We ran evGW@r²SCAN on BeHg2Te3 (#156) and found that its calculated direct gap Eg,dir is 0.638 eV.

We ran HISS+SOC on InGa2AlAs4 (R3m) and found that its calculated direct gap Eg,dir is 1.176 eV.

We ran PBEsol on Al4GaN5 (Immm) (-3.6% biaxial strain in the (001) plane) and found that its strain-induced change in total energy is 48.12 meV atom⁻¹ and its mean in-plane stress σ∥ (positive = tensile) is -26.68 GPa.

When CsPdBr3 (#12) (+1.5% biaxial strain in the (100) plane) is calculated with M06-SX, the calculated band-gap energy is 3.15 eV.

When Cu2PtNiAl2 (#99) is calculated with HSE06 (remark: without LO-TO splitting), the highest Γ-point phonon frequency is 318 cm⁻¹.

We ran r²SCAN on dhcp palladium and found that its average Fermi velocity is 2.388 10⁵ m/s and its E − E_fcc is 14.95 meV atom⁻¹.

When TiNb2Si2C5 (#156) is calculated with PET-MAD-S 1.6 (machine-learned potential), the lowest zone-center optical phonon frequency (negative if imaginary) is 94.90 cm⁻¹.

When Cd2Mg2S3Se (#38) is calculated with r²SCAN, the mh* (harmonic average over directions) is 0.524 m₀.